According to HSE06 on r2SCAN geometries, an O atom (bonded to 4 In; 3.87 Å from the defect) at an O vacancy (charge 0; the missing O was bonded to 1 In, 2 Ga and 1 Zn; nearest metals Zn at 1.5 Å, Ga at 1.7 Å, Ga at 2.3 Å, In at 2.4 Å and Ga at 3.7 Å) in InGaZnO4 (amorphous, low density, 5.53 g/cm³) (remark: such values missed their lab check; a learned potential made the glass) has a quadrupole coupling C_Q of ¹⁷O of -2.94 MHz.